[HSE06 hybrid DFT] Ru2Co (P-3m1, No. 164), (0001)-oriented surface, 18.9-Å-thick slab (remark: doubtful: it includes the strain energy of another functional's geometry): surface energy = 2.51 J/m²
[mBEEF] BaInSb (Pnma), (001) surface, 9.9 Å film (remark: doubtful: it includes the strain energy of another functional's geometry): surface energy = 0.44 J/m²